First-principles data

Task: estimate the DFT (r2SCAN) result for an O atom (bonded to 1 In, 1 Ga and 1 Zn; 1.92 Å from the defect) at interstitial H (charge +1; as a hydroxyl; nearest metals Ga at 2.3 Å, Zn at 2.6 Å, Zn at 2.8 Å, Ga at 3.3 Å and In at 3.5 Å) in InGaZnO4 in a low-density amorphous state at 5.24 g/cm³ (remark: such values missed their lab check; a learned potential made the glass).
Answer: NQCC C_Q for ¹⁷O 2.85 MHz and η_Q 0.29